Calculated properties

Compound & Method & Remark & Result \\
\hline
AuCa on amorphous HfO2 & r2SCAN & a learned potential made the glass & work function of the parted electrode 2.80 eV; unrelaxed work of separation 2.27 J/m² \\
Ir$_{3}$Sr deposited on a-Al$_{2}$O$_{3}$ & r2SCAN & a learned potential made the glass & work function of the parted electrode 2.49 eV; unrelaxed work of separation 1.87 J/m² \\
Ta deposited on a-HfSiO$_{4}$ & r2SCAN & a learned potential made the glass & work function of the parted electrode 3.67 eV; unrelaxed work of separation 2.67 J/m² \\
Sr$_{3}$Pt deposited on a-Al$_{2}$O$_{3}$ & r2SCAN & a learned potential made the glass & work function of the parted electrode 2.56 eV \\
BaIr deposited on a-Al$_{2}$O$_{3}$ & r2SCAN & a learned potential made the glass & work function of the parted electrode 2.29 eV; unrelaxed work of separation 2.06 J/m² \\
Ir deposited on a-HfSiO$_{4}$ & r2SCAN & a learned potential made the glass & work function of the parted electrode 5.17 eV; unrelaxed work of separation 0.923 J/m² \\
MnTa deposited on a-Al$_{2}$O$_{3}$ & r2SCAN & a learned potential made the glass & work function of the parted electrode 3.94 eV; unrelaxed work of separation 2.74 J/m² \\
V$_{3}$Ta deposited on a-Al$_{2}$O$_{3}$ & r2SCAN & a learned potential made the glass & work function of the parted electrode 3.86 eV; unrelaxed work of separation 3.29 J/m² \\
AlRh deposited on a-Al$_{2}$O$_{3}$ & r2SCAN & a learned potential made the glass & work function of the parted electrode 4.29 eV; unrelaxed work of separation 1.71 J/m² \\